| Compound | Symmetry | Case | Functional | Remark | Result |
|---|---|---|---|---|---|
| Ca2MgCu4Si3 | C222 | Y substituting for Ca, 1/6 substitution | DFT-r2SCAN | - | density of states within about 0.4 eV of the Fermi energy 0.395 states/eV per atom |
| Pb5Sn2Se7 | P-1 | - | DFT-r2SCAN | - | calculated E_LUMO − E_HOMO 0.097 eV |
| Ga6Al2Se5S3 | P3m1 | P substituting for S (site 2 of 3), 1/9 substitution | HSE06+D3(BJ) | doubtful | calculated max. energy gap near E_F 0.694 eV |
| Mg4AuSn | R-3m | neutral O interstitial, calculated in a cell of 24 atoms | LAK | - | density of states within about 0.4 eV of the Fermi energy 0.357 states/eV per atom |
| TaFeGe(010) | Pnma | 7.6 Å thick film | TM | doubtful: it includes the strain energy of another functional's geometry | surface energy per unit area 2.7 J m-2 |
| Ba2Ta2O7 | C2/m | - | MACE-MPA-0 (machine-learned potential) | without LO-TO splitting | highest phonon wavenumber at q = 0 (without LO–TO splitting) 876 cm^-1 |
| MgNi6Ga8 | R-3 | neutral Ni-on-Ga antisite defect (11-fold site), 30-atom cell, μ_i = μ_i(pure element) | PET-OMat-S (machine-learned potential) | - | defect formation enthalpy ΔH_f 1.0 eV |
| MgCd3ZnS3Se2 | Cm | - | PET-OMAD-S (machine-learned potential) | - | S-wave velocity of the polycrystalline material 1.976 km s⁻¹; Debye temperature (elastic) 228.3 K |
| Ga3Al3P4As2 | P-4m2 | neutral Al vacancy (next to 4 P), 24-atom cell | AM05 | - | calculated max. energy gap near E_F 1.156 eV; calculated E_LUMO − E_HOMO 0.000 eV |
| Sc5SbTe5 | P-1 | neutral Te-on-Sc antisite defect (site 2 of 3), 33-atom cell, μ_i = μ_i(pure element) | DFT (LDA) | doubtful: it includes the strain energy of another functional's geometry | defect formation enthalpy ΔH_f 3.1 eV |
| SrAl2Te4 | Cccm | Sb substituting for Te (site 2 of 2), 1/24 substitution | DD-r2SCANH | - | calculated E_LUMO − E_HOMO 1.193 eV; net μ_spin per cell 1 Bohr magnetons; maximum local spin moment 0.484 Bohr magnetons |
| SrZn3 | Pmmn | - | DFT-r2SCAN | - | mean atomic volume 22 Å3/atom |